Calculated properties

compound & symmetry & theory & ΔH$_f$ [eV per atom] \\
\hline
Ni5Ag3ZnIn9Sn2 & P3m1 & r2SCAN & -0.10 \\
Cd$_2$Ga$_2$S$_5$ & C2 & r2SCAN & -0.82 \\
PdCu$_3$ & I4/mmm & r2SCAN & -0.09 \\
Cu2GaAlTe4 & I-4 & HSEsol & -0.45 \\
Hf2N2Te & Immm & r2SCAN & -1.66 \\
Fe$_{12}$O$_{13}$ & P1 & r²SCAN+U+rVV10 & -1.47 \\
CoTe3 & Pnnm & r2SCAN & -0.09 \\
Mg$_3$Ni$_4$O$_8$ & R-3m & r²SCAN+U & -1.90 \\